Crystal & Symmetry & System & Method & Remark & Result \\
\hline
Ca2VO3 & Immm & Cl substituting for O (site 1 of 2), 1 in 24 & AM05 & doubtful: it includes the strain energy of another functional's geometry & substitution energy 4.76 eV \\
As1 Cr6 N2 P1 & I-42m & - & GGA-PBEsol & doubtful & bulk modulus 232 GPa \\
Al2 Ni1 Y1 & Cmcm & - & r²SCAN & - & bulk modulus 97 GPa \\
Al1 Zn1 Zr2 & - & (010)-oriented film, ≈8-Å-thick layer with the outermost Al substituted by Sn, indices in the ordered crystal's lattice basis & r²SCAN & - & work function 3.45 eV \\
Cd5 Mg2 S8 Zn1 & Cm & - & GW (G0W0 from PBEsol) & - & calculated widest gap near the Fermi level 2.533 eV; calculated gap between filled and empty levels 2.533 eV \\
Te2 V3 & I4/mmm & Se at the Te position ($\mathrm{Se_{Te}}$), site fraction 1/10 & rVV10 & - & substitution energy -0.76 eV \\
Mn2CoAl & F-43m & Pd substituting for Co, 1 in 8 & GGA-PBEsol & doubtful & net spin moment of the cell 17 μB; largest spin moment on one atom 2.514 μB \\
Ag5In2Sn2 & P-1 & (010) surface, 10.1 Å film & GGA-PBEsol & - & mean distance to the nearest neighbour 2.848 Å; distance between the film's outermost nuclei 8.149 Å; shortest distance between two atoms 2.785 Å \\
(100) Au1 V1 surface & P2$_1$/m & 5.5 Å thick film & HSE & - & work function 4.27 eV \\
ScSb (scandium monoantimonide) & P6$_3$/mmc & (11-20) surface plane, 10.2 Å thick film & GGA-PBEsol & - & calculated band gap 0.00 eV \\
Al1 Fe1 Mn1 Nb1 & F-43m & Mo at the Nb position ($\mathrm{Mo_{Nb}}$), site fraction 1/8 & MACE-MPA-0 (machine-learned potential) & - & substitution energy 0.48 eV \\
(110) Lu2 O7 Zr2 surface & C2/m & 10.9 Å thick film & GGA-PBEsol & - & ionization potential 6.60 eV \\
Ag9 Bi2 Y1 & P-1 & neutral missing Bi atom ($\mathrm{v_{Bi}}$), 36-site supercell, all Δμ = 0 relative to the elemental phases & MACE-MPA-0 (machine-learned potential) & - & defect formation energy 0.97 eV \\
Ge8 Si5 Sn3 & R3m & - & GGA-PBEsol & doubtful: it relaxed to a cell whose proportions differ from the given one's by over 8% & density of states within about 0.4 eV of the Fermi level 0.088 states/eV per atom \\
Mo2 S1 Se1 Te2 & P1 & P at the Se position ($\mathrm{P_{Se}}$), site fraction 1/6 & r²SCAN & - & calculated widest gap near the Fermi level 0.510 eV; calculated gap between filled and empty levels 0.000 eV \\
wurtzite indium monoarsenide & - & Se at the In position ($\mathrm{Se_{In}}$), site fraction 1/18 & HISS & doubtful & net spin moment of the cell 1 μB \\